{"compound": "ZrOsAs", "space_group": "P31m", "system": "Al_As (next to 6 Os and 3 Zr), substitution level 1/9", "method": "HSE06 hybrid DFT", "remark": "doubtful: the cells may differ in a second way, such as a distortion that only some of them made, so their differences needn't come from the stated change", "density of states within about 0.4 eV of the Fermi level [states/eV per atom]": 0.331}
{"compound": "Sc2MoGa5", "space_group": "I4mm", "system": "neutral Mo_Ga (10-fold site), simulation box of 32 atoms", "method": "r2SCAN meta-GGA", "mean outward shift of the defect site's first shell of neighbours [Å]": -0.004, "largest shift of a host atom [Å]": 0.176}
{"compound": "CuIn4", "space_group": "P4/nbm", "system": "(001) face, 17.3 Å thick film", "method": "MACE-MPA-0 (machine-learned potential)", "surface energy [J/m2]": 0.4}
{"compound": "HfTiGe2O8", "space_group": "Cm", "system": "neutral Ge_i, simulation box of 36 atoms", "method": "r2SCAN meta-GGA", "remark": "doubtful", "calculated widest gap near the Fermi level [eV]": 1.957}